When a self-trapped hole (STH) in monoclinic La2O7Ti2 is calculated with r2SCAN, the EST is 0.61 eV, the height of the level above the top of the valence band is 1.70 eV and the structural distortion energy ΔE_dist is 1.09 eV. When electron self-trapping in B6P in R-3m, no. 166 is calculated with r2SCAN (remark: no self-trapped carrier was found), the EST is 0.00 eV. When a self-trapped electron in NaCa2IO6 in P21/c is calculated with r2SCAN, the EST is 0.91 eV, the level depth from the CBM (E_CBM − E) is 2.41 eV, the structural distortion energy ΔE_dist is 1.50 eV and the migration barrier is 0.56 eV. When electron self-trapping in Ba2Bi2Zn in Ibam, no. 72 is calculated with r²SCAN+rVV10 (remark: no self-trapped carrier was found), the EST is 0.00 eV.